[DFT-r2SCAN] amorphous InGaZnO4 with a low mass density of 5.53 g cm⁻³, In atom (neighbours O at 2.07, 2.08, 2.16 and 2.17 Å; nearest metal Zn at 3.09 Å; 1.92 Å from the defect) at an O vacancy (charge +1; the missing O was bonded to 2 In and 1 Ga; nearest metals Ga at 1.9 Å, In at 1.9 Å, In at 2.5 Å, Zn at 3.2 Å and In at 3.5 Å) (remark: a learned potential made the glass; this form is never the stable one in HSE06): s-projected atomic spin population (PAW sphere) = 0.032 electrons, atomic p spin population (PAW sphere) = 0.045 electrons, d-orbital spin population in the atom's PAW sphere = 0.013 electrons